Simulation summary

Task: estimate the r²SCAN result for In substituting for Sb in Sr4SbP2 (I-42d) (1 in 4).
Answer: density of states N(E) averaged over approximately EF ± 0.4 eV 0.305 states/eV per atom

Q: What does N12 give for Ta2W3S8Se2 (No. 1)?
A: The density of states N(E) averaged over approximately EF ± 0.4 eV is 0.259 states/eV per atom.

Q: What does BEEF-vdW give for a neutral tin monovacancy (VSn) (4-fold site) in SnZnO2 (No. 2) (32-atom cell, μi = μi(pure element)) (remark: doubtful: it includes the strain energy of another functional's geometry)?
A: The formation energy E_f is 1.9 eV.

Q: What does HSE06 give for a neutral yttrium monovacancy (VY) (next to 3 Ge and 3 Te) in Y8GaGe3Te4 (No. 166) (32-atom supercell)?
A: The density of states N(E) averaged over approximately EF ± 0.4 eV is 0.425 states/eV per atom.